OsAl in Pm-3m, free-standing 0.64 nm thick (110) film, 3 atomic layers, 300 K, current along [001] by PBEsol + non-self-consistent spin-orbit coupling on rescaled r²SCAN geometries (remark: not checked against measurements) -> ballistic conductance per unit width 8.39 G₀/nm, Sharvin conductance per unit cross section GSh/A 1.02 ×10¹⁵ S/m², bulk-normalized ballistic conductance per area 0.844, (σ/τ)/(σ/τ)_bulk at equal constant τ 0.538
tetragonal ditantalum silicide in I4/mcm, #140, substrate-free layer, 1.17 nm thick, parallel to the (101) plane, 18-atomic-layer slab, both surfaces Ta-terminated, unrelaxed spacing of 0.34 Å to the subsurface Si layer, T = 300 K, transport along [010] by PBEsol on rescaled r²SCAN geometries (remark: not checked against measurements) -> ballistic electrical conductance per unit width with a rigid -0.2 eV shift of the Fermi level 4.69 G₀/nm, ballistic electrical conductance per unit width with a rigid -0.1 eV shift of the Fermi level 4.54 G₀/nm, ballistic electrical conductance per unit width with a rigid +0.1 eV shift of the Fermi level 4.30 G₀/nm, ballistic electrical conductance per unit width with a rigid +0.2 eV shift of the Fermi level 4.49 G₀/nm
CuAl2 in I4/mcm, free-standing 4.8 nm thick (110) film, 45 atomic layers, both faces Al-terminated and cut 1.35 Å above the next Al layer, 300 K, current along [001] by RPBE on rescaled r²SCAN geometries (remark: not checked against measurements) -> ballistic conductance per unit width 55.0 G₀/nm, Sharvin conductance per unit cross section GSh/A 0.869 ×10¹⁵ S/m², bulk-normalized ballistic conductance per area 0.769, (σ/τ)/(σ/τ)_bulk at equal constant τ 0.642
trigonal Al3Pd2 in P-3m1, #164, substrate-free layer, 0.8 nm thick, parallel to the (10-10) plane, 7-atomic-layer slab, Al termination on both surfaces, 300 K, current ∥ [0001] by PBEsol + non-self-consistent spin-orbit coupling on rescaled r²SCAN geometries (remark: not checked against measurements) -> ballistic electrical conductance per unit width with a rigid -0.2 eV shift of the Fermi level 3.33 G₀/nm, ballistic electrical conductance per unit width with a rigid -0.1 eV shift of the Fermi level 3.35 G₀/nm, ballistic electrical conductance per unit width with a rigid +0.1 eV shift of the Fermi level 3.13 G₀/nm, ballistic electrical conductance per unit width with a rigid +0.2 eV shift of the Fermi level 3.40 G₀/nm
orthorhombic palladium monosilicide in Pnma, #62, substrate-free layer, 0.61 nm thick, parallel to the (001) plane, 8-atomic-layer slab, both surfaces Si-terminated, unrelaxed spacing of 0.73 Å to the subsurface Pd layer, T = 300 K, transport along [100] by r2SCAN (remark: not checked against measurements) -> ballistic electrical conductance per unit width with a rigid -0.2 eV shift of the Fermi level 3.13 G₀/nm, ballistic electrical conductance per unit width with a rigid -0.1 eV shift of the Fermi level 2.72 G₀/nm, ballistic electrical conductance per unit width with a rigid +0.1 eV shift of the Fermi level 3.88 G₀/nm, ballistic electrical conductance per unit width with a rigid +0.2 eV shift of the Fermi level 3.68 G₀/nm
cubic AlPt in P213, #198, substrate-free layer, 3.9 nm thick, parallel to the (100) plane, at 300 K, transport along the less conducting in-plane <100> axis, 32 atomic layers thick, two Al/Pt surfaces each cut 0.92 Å above the adjacent Al/Pt layer by PBEsol on rescaled r²SCAN geometries (remark: not checked against measurements) -> ballistic electrical conductance per unit width with a rigid -0.2 eV shift of the Fermi level 15.1 G₀/nm, ballistic electrical conductance per unit width with a rigid -0.1 eV shift of the Fermi level 10.3 G₀/nm, ballistic electrical conductance per unit width with a rigid +0.1 eV shift of the Fermi level 8.19 G₀/nm, ballistic electrical conductance per unit width with a rigid +0.2 eV shift of the Fermi level 8.46 G₀/nm
hexagonal rhenium in P63/mmc, #194, substrate-free layer, 1.34 nm thick, parallel to the (0001) plane, 6-atomic-layer film with current flowing along [11-20] at 300 K by RPBE on rescaled r²SCAN geometries (remark: not checked against measurements) -> ballistic conductance per unit width 20.1 G₀/nm, Sharvin conductance per unit cross section GSh/A 1.15 ×10¹⁵ S/m², bulk-normalized ballistic conductance per area 1.05, (σ/τ)/(σ/τ)_bulk at equal constant τ 1.13
hexagonal molybdenum phosphide in P-6m2, #187, substrate-free layer, 0.65 nm thick, parallel to the (11-20) plane, 4 atomic planes, ordered array of 5.6 Cl adatoms per nm² on the upper surface, at 300 K, current flow in the [0001] direction by r2SCAN (remark: not checked against measurements; magnetic here, unlike the bulk, perhaps spuriously; functionals differ widely on its moments; the adsorbed atoms are so close that they probably repel and overlap) -> ballistic electrical conductance per unit width with a rigid -0.2 eV shift of the Fermi level 4.30 G₀/nm, ballistic electrical conductance per unit width with a rigid -0.1 eV shift of the Fermi level 4.01 G₀/nm, ballistic electrical conductance per unit width with a rigid +0.1 eV shift of the Fermi level 3.85 G₀/nm, ballistic electrical conductance per unit width with a rigid +0.2 eV shift of the Fermi level 4.24 G₀/nm
orthorhombic iridium monosilicide in Pnma, #62, substrate-free layer, 1.25 nm thick, parallel to the (101) plane, 18-atomic-layer slab, both surfaces Ir-terminated, unrelaxed spacing of 0.21 Å to the subsurface Si layer, T = 300 K, transport along [010] by PBEsol on rescaled r²SCAN geometries (remark: not checked against measurements; functionals differ widely on its moments) -> ballistic electrical conductance per unit width with a rigid -0.2 eV shift of the Fermi level 8.61 G₀/nm, ballistic electrical conductance per unit width with a rigid -0.1 eV shift of the Fermi level 10.2 G₀/nm, ballistic electrical conductance per unit width with a rigid +0.1 eV shift of the Fermi level 10.3 G₀/nm, ballistic electrical conductance per unit width with a rigid +0.2 eV shift of the Fermi level 10.3 G₀/nm
cubic platinum dialuminide in Fm-3m, #225, substrate-free layer, 0.42 nm thick, parallel to the (110) plane, 2-atomic-layer film with current flowing along [001] at 300 K by PBEsol + non-self-consistent spin-orbit coupling on rescaled r²SCAN geometries (remark: not checked against measurements) -> ballistic electrical conductance per unit width with a rigid -0.2 eV shift of the Fermi level 3.60 G₀/nm, ballistic electrical conductance per unit width with a rigid -0.1 eV shift of the Fermi level 3.27 G₀/nm, ballistic electrical conductance per unit width with a rigid +0.1 eV shift of the Fermi level 5.00 G₀/nm, ballistic electrical conductance per unit width with a rigid +0.2 eV shift of the Fermi level 4.61 G₀/nm
hexagonal cobalt in P63/mmc, #194, substrate-free layer, 1.7 nm thick, parallel to the (10-10) plane, 16 atomic layers, both surfaces Co-terminated and cleaved 0.71 Å above the next layer, T = 300 K, transport along [1-210] by r²SCAN on rescaled PBEsol geometries (remark: not checked against measurements) -> ballistic electrical conductance per unit width with a rigid -0.2 eV shift of the Fermi level 23.0 G₀/nm, ballistic electrical conductance per unit width with a rigid -0.1 eV shift of the Fermi level 24.1 G₀/nm, ballistic electrical conductance per unit width with a rigid +0.1 eV shift of the Fermi level 25.4 G₀/nm, ballistic electrical conductance per unit width with a rigid +0.2 eV shift of the Fermi level 25.9 G₀/nm
tetragonal tantalum arsenide in I41md, #109, substrate-free layer, 1.17 nm thick, parallel to the (001) plane, 8 atomic layers thick, inequivalent surfaces, Ta-terminated top covered by an ordered oxygen overlayer at 8.4 atoms nm⁻², T = 300 K, current ∥ the more conductive in-plane ⟨100⟩ axis by r2SCAN (remark: not checked against measurements) -> ballistic conductance per unit width 4.52 G₀/nm, Sharvin conductance per unit cross section GSh/A 0.299 ×10¹⁵ S/m², bulk-normalized ballistic conductance per area 7.31, (σ/τ)/(σ/τ)_bulk at equal constant τ 7.30
cubic nickel disilicide in Fm-3m, #225, substrate-free layer, 1.24 nm thick, parallel to the (111) plane, atomic layers: 12, termination: Si on Ni (both surfaces), as-cut outer layer spacing: 0.78 Å, adsorbate: N (ordered, top surface), coverage: 8 atoms/nm², temperature: 300 K, current direction: [1-21] by r2SCAN (remark: not checked against measurements; the adsorbed layer is unstable against desorbing as molecules) -> ballistic conductance per unit width 6.85 G₀/nm, Sharvin conductance per unit cross section GSh/A 0.427 ×10¹⁵ S/m², bulk-normalized ballistic conductance per area 0.747, (σ/τ)/(σ/τ)_bulk at equal constant τ 0.576, fraction of the adsorbate-free film's ballistic conductance along the same lattice direction 0.852
TaN in P-6m2, free-standing 0.72 nm thick (0001) film, 5 atomic layers, both faces Ta-terminated, with 6.7 H atoms/nm² adsorbed in an ordered layer on the top face, 300 K, current along [1-100] by RPBE on rescaled r²SCAN geometries (remark: not checked against measurements; functionals differ widely on its moments) -> ballistic conductance per unit width 4.71 G₀/nm, Sharvin conductance per unit cross section GSh/A 0.501 ×10¹⁵ S/m², bulk-normalized ballistic conductance per area 12.1, (σ/τ)/(σ/τ)_bulk at equal constant τ 10.4, fraction of the adsorbate-free film's ballistic conductance along the same lattice direction 0.577
tetragonal diplatinum silicide in I4/mmm, #139, substrate-free layer, 0.33 nm thick, parallel to the (101) plane, 3-atomic-layer slab, both surfaces Pt-terminated, unrelaxed spacing of 0.82 Å to the subsurface Si layer, T = 300 K, transport along [1-1-1] by PBEsol + non-self-consistent spin-orbit coupling on rescaled r²SCAN geometries (remark: not checked against measurements) -> ballistic electrical conductance per unit width with a rigid -0.2 eV shift of the Fermi level 4.29 G₀/nm, ballistic electrical conductance per unit width with a rigid -0.1 eV shift of the Fermi level 4.11 G₀/nm, ballistic electrical conductance per unit width with a rigid +0.1 eV shift of the Fermi level 2.66 G₀/nm, ballistic electrical conductance per unit width with a rigid +0.2 eV shift of the Fermi level 1.77 G₀/nm
Au in Fm-3m, free-standing 1.19 nm thick (111) film, 5 atomic layers, with 6.8 O atoms/nm² adsorbed in an ordered layer on the top face, 300 K, current along [10-1] by r2SCAN (remark: not checked against measurements; partly reconstructed from the ideal cut; the adsorbed layer is unstable against desorbing as molecules) -> ballistic conductance per unit width 8.91 G₀/nm, Sharvin conductance per unit cross section GSh/A 0.580 ×10¹⁵ S/m², bulk-normalized ballistic conductance per area 0.642, (σ/τ)/(σ/τ)_bulk at equal constant τ 0.497, fraction of the adsorbate-free film's ballistic conductance along the same lattice direction 0.620
cubic ScAl2 in Fd-3m, #227, substrate-free layer, 0.62 nm thick, parallel to the (110) plane, 5-atomic-layer slab, Al termination on both surfaces, 300 K, current ∥ [1-10] by RPBE on rescaled r²SCAN geometries (remark: not checked against measurements; functionals differ widely on its moments) -> ballistic electrical conductance per unit width with a rigid -0.2 eV shift of the Fermi level 4.50 G₀/nm, ballistic electrical conductance per unit width with a rigid -0.1 eV shift of the Fermi level 5.16 G₀/nm, ballistic electrical conductance per unit width with a rigid +0.1 eV shift of the Fermi level 3.53 G₀/nm, ballistic electrical conductance per unit width with a rigid +0.2 eV shift of the Fermi level 3.35 G₀/nm
tetragonal tungsten disilicide in I4/mmm, #139, substrate-free layer, 3.12 nm thick, parallel to the (001) plane, 24-atomic-layer slab, both surfaces Si-terminated, unrelaxed spacing of 1.29 Å to the subsurface W layer, T = 300 K, transport along [110] by PBEsol + non-self-consistent spin-orbit coupling on rescaled r²SCAN geometries (remark: not checked against measurements) -> ballistic electrical conductance per unit width with a rigid -0.2 eV shift of the Fermi level 10.3 G₀/nm, ballistic electrical conductance per unit width with a rigid -0.1 eV shift of the Fermi level 7.70 G₀/nm, ballistic electrical conductance per unit width with a rigid +0.1 eV shift of the Fermi level 9.77 G₀/nm, ballistic electrical conductance per unit width with a rigid +0.2 eV shift of the Fermi level 11.2 G₀/nm
tetragonal Al3Os2 in I4/mmm, #139, substrate-free layer, 1.76 nm thick, parallel to the (110) plane, 8-atomic-layer film with current flowing along [1-10] at 300 K by PBEsol on rescaled r²SCAN geometries (remark: not checked against measurements) -> ballistic conductance per unit width 12.4 G₀/nm, Sharvin conductance per unit cross section GSh/A 0.549 ×10¹⁵ S/m², bulk-normalized ballistic conductance per area 0.947, (σ/τ)/(σ/τ)_bulk at equal constant τ 0.499
trigonal Al3Ni2 in P-3m1, #164, substrate-free layer, 1.2 nm thick, parallel to the (11-20) plane, 6-atomic-layer film with current flowing along [0001] at 300 K by PBEsol on rescaled r²SCAN geometries (remark: not checked against measurements) -> ballistic conductance per unit width 9.11 G₀/nm, Sharvin conductance per unit cross section GSh/A 0.588 ×10¹⁵ S/m², bulk-normalized ballistic conductance per area 1.27, (σ/τ)/(σ/τ)_bulk at equal constant τ 1.01
ScAl in Pm-3m, free-standing 0.48 nm thick (110) film, 2 atomic layers, 300 K, current along [001] by RPBE on rescaled r²SCAN geometries (remark: not checked against measurements) -> ballistic conductance per unit width 3.73 G₀/nm, Sharvin conductance per unit cross section GSh/A 0.599 ×10¹⁵ S/m², bulk-normalized ballistic conductance per area 1.58, (σ/τ)/(σ/τ)_bulk at equal constant τ 1.50
trigonal Al3Cu2 in P-3m1, #164, substrate-free layer, 1.23 nm thick, parallel to the (11-20) plane, 6-atomic-layer film with current flowing along [1-100] at 300 K by PBEsol on rescaled r²SCAN geometries (remark: not checked against measurements) -> ballistic electrical conductance per unit width with a rigid -0.2 eV shift of the Fermi level 9.43 G₀/nm, ballistic electrical conductance per unit width with a rigid -0.1 eV shift of the Fermi level 8.05 G₀/nm, ballistic electrical conductance per unit width with a rigid +0.1 eV shift of the Fermi level 8.46 G₀/nm, ballistic electrical conductance per unit width with a rigid +0.2 eV shift of the Fermi level 9.53 G₀/nm
orthorhombic zirconium disilicide in Cmcm, #63, substrate-free layer, 3.96 nm thick, parallel to the (010) plane, 26-atomic-layer slab, both surfaces Si-terminated, unrelaxed spacing of 2.14 Å to the subsurface Zr layer, T = 300 K, transport along [100] by r2SCAN (remark: not checked against measurements) -> ballistic electrical conductance per unit width with a rigid -0.2 eV shift of the Fermi level 16.9 G₀/nm, ballistic electrical conductance per unit width with a rigid -0.1 eV shift of the Fermi level 16.4 G₀/nm, ballistic electrical conductance per unit width with a rigid +0.1 eV shift of the Fermi level 18.1 G₀/nm, ballistic electrical conductance per unit width with a rigid +0.2 eV shift of the Fermi level 20.1 G₀/nm
RhSi in Pnma, free-standing 1.91 nm thick (001) film, 24 atomic layers, both faces Si-terminated and cut 0.93 Å above the next Rh layer, 300 K, current along [100] by RPBE on rescaled r²SCAN geometries (remark: not checked against measurements) -> ballistic electrical conductance per unit width with a rigid -0.2 eV shift of the Fermi level 3.92 G₀/nm, ballistic electrical conductance per unit width with a rigid -0.1 eV shift of the Fermi level 2.70 G₀/nm, ballistic electrical conductance per unit width with a rigid +0.1 eV shift of the Fermi level 3.90 G₀/nm, ballistic electrical conductance per unit width with a rigid +0.2 eV shift of the Fermi level 4.87 G₀/nm